Computed values

We ran r²SCAN+rVV10 on Mg5Pb5Ag8Li2S20(1 3 0) surface (I-4, #82) (remark: perhaps lowered by a distortion) and found that its surface energy σ is 0.58 J m-2.
When Zn4PS2Br (I-42m) is calculated with r2SCAN, the heat of formation is -0.76 eV/atom.
We ran r2SCAN on Al4Mn4Ge(0 0 1) surface (P4/nmm, #129) and found that its work function Φ is 4.73 eV.
When Sn2SiS4 (P21/c, #14) is calculated with r²SCAN+rVV10, with faces that a learned potential relaxed and DFT didn't, the 5 nm particle formation energy from slabs optimized with a machine learning potential rather than DFT is -0.553 eV/atom.
We ran RPBE on the (111) surface of alpha′-Ag3In (Pm-3m) (remark: relaxed again to a volume 8% larger than its try's) and found that its energy of sulfur adsorption with the revised Perdew–Burke–Ernzerhof (RPBE) functional is -0.17 eV.
We ran r²SCAN+rVV10 on Sc4Cs2O7 (P21/c, #14) and found that its atomic volume is 15.3 Å³ per atom.
When the (0001) surface of Tl2S (P63/mmc) is calculated with r²SCAN+rVV10, the surface energy σ is 0.16 J m-2.
We ran r²SCAN+rVV10 on ZnGaSnAs3 (Imm2) and found that its atomic volume is 24.2 Å³ per atom.
When In3NaSe3 (Pnnm, #58) is calculated with r²SCAN+rVV10, the atomic volume is 26.7 Å³ per atom.
When ordered Hg0.25Cd0.75S(3 1 0) surface (P-43m, #215) is calculated with r²SCAN+rVV10 (remark: perhaps lowered by a distortion), the surface energy σ is 0.59 J m-2.
We ran r2SCAN on Y2Ta2WGe4 (P21/c) and found that its G-modulus is 99 GPa and its Young's modulus E is 244 GPa.
When a neutral O vacancy in Li2Mg30Zn8O39 (P4/mmm) is calculated with r2SCAN, the vacancy-induced change in total magnetic moment is 0.00 μ_B.
We ran r2SCAN on Nb2BaO3 (I4/mmm, #139) and found that its heat of formation is -2.41 eV/atom.
We ran PBEsol on the (010) surface of Zn3Re4Si5O6N10 (Pm) (remark: may be polar) and found that its surface energy σ is 2.11 J m-2.
We ran r²SCAN+U on TiCs2Cl4 (Pnma, #62) and found that its G-modulus is 3 GPa and its Young's modulus E is 8 GPa.
We ran r2SCAN on LaAs3O9(0 1 0) surface (C2221, #20) and found that its surface energy σ is 0.52 J m-2.